Computed values

With WC, we obtain for cubic VPd3 (Pm-3m, cubic) (+1.6% biaxial strain in the (111) plane) (remark: not the ground state) a net magnetic moment μ of 0.3 μB/atom. With SCAN+rVV10, we obtain for tetragonal CoPdCu2N (P4/mmm, tetragonal) (-3% biaxial strain in the (001) plane) a net magnetic moment μ of 0.3 μB/atom. Calculations on B2 NiMn (+3% uniaxial strain along [001]) with BLYP yield a net magnetic moment μ of 2.2 μB/atom. Calculations on trigonal WTi2S5Te (P3m1, trigonal) (on the lattice of WMo2S5Te) with LDA yield a net magnetic moment μ of 0.0 μB/atom. Calculations on orthorhombic IrPdO4 (Cmmm, orthorhombic) with r2SCAN yield a net magnetic moment μ of 0.2 μB/atom. Calculations on monoclinic Co2AlNi2 (C2/m, monoclinic) with optB88-vdW yield a net magnetic moment μ of 0.6 μB/atom. Calculations on monoclinic Sr2CuI6 (C2/m, monoclinic) with rVV10 yield a net magnetic moment μ of 0.1 μB/atom. Calculations on MgVI4 (R-3m) with r2SCAN+SOC yield a net magnetic moment μ of 0.5 μB/atom. With BLYP, we obtain for rhombohedral ordered MnS0.25Te0.75 (R3m, rhombohedral) (remark: not the ground state) a net magnetic moment μ of 2.4 μB/atom. Calculations on L12 MnNi3 (Pm-3m) (-1.6% biaxial strain in the (001) plane) with HSE12s yield a net magnetic moment μ of 1.7 μB/atom. Experiment gives unstrained MnNi3 (Cu3Au type, Pm-3m) a saturation moment per atom of 1.1 μB (0 K, ordered state). Calculations on L12 FePd3 (Pm-3m, cubic) with HSE06 yield a net magnetic moment μ of 1.2 μB/atom. Measurements on it find a saturation moment per atom of 1.06 μB (Cu3Au type, 300 K). Calculations on rhombohedral NaMnCl3 (R-3, rhombohedral) (+3% biaxial strain in the (11-20) plane) with LDA yield a net magnetic moment μ of 1.0 μB/atom. With HISS, we obtain for cubic Ba2CrNbO6 (Fm-3m, cubic) (remark: not the ground state) a net magnetic moment μ of 0.3 μB/atom. With r2SCAN+rVV10, we obtain for orthorhombic MoMnIrNi (Pmmm, orthorhombic) (remark: doubtful) a net magnetic moment μ of 0.4 μB/atom. With MVS, we obtain for trigonal TiPtS2Te2 (P3m1, trigonal) a net magnetic moment μ of 0.0 μB/atom. With PBE0, we obtain for CoC2N2S2 (C2/m) (at 1.5 GPa) (remark: doubtful: the run may have ended in a false, metastable or unconverged electronic or spin state) a net magnetic moment μ of 0.1 μB/atom. Calculations on tetragonal TiAu2 (I4/mmm, tetragonal) (+2.4% uniaxial strain along [100], other dimensions held) with r2SCAN yield a net magnetic moment μ of 0.2 μB/atom. With r2SCAN, we obtain for tetragonal EuTi2Ir2 (I4/mmm, tetragonal) a net magnetic moment μ of 1.5 μB/atom. With optB88-vdW, we obtain for hexagonal ZrVAs2 (P63mc, hexagonal) (remark: not the ground state) a net magnetic moment μ of 0.4 μB/atom. Calculations on orthorhombic Fe2SnPb (Imm2, orthorhombic) with HSE06 yield a net magnetic moment μ of 1.4 μB/atom. With PBEsol, we obtain for hexagonal TiAg3 (P63/mmc, hexagonal) a net magnetic moment μ of 0.2 μB/atom. Calculations on VPtSi (Pnma) with MGGAC (remark: not the ground state) yield a net magnetic moment μ of 0.4 μB/atom. With vdW-DF-cx, we obtain for orthorhombic Ca2VO3 (Immm, orthorhombic) (+0.8% uniaxial strain along [010]) a net magnetic moment μ of 0.0 μB/atom. Calculations on HfZrVNi (P4mm) with PBEsol yield a net magnetic moment μ of 0.0 μB/atom.